Compound, Space group, System, Functional, Computed widest gap near the Fermi level [eV], Computed gap between filled and empty levels [eV]
Cd5S3Se2, Immm, "neutral S vacancy (site 1 of 2), 30-atom cell", r²SCAN-L, 0.255, 0.000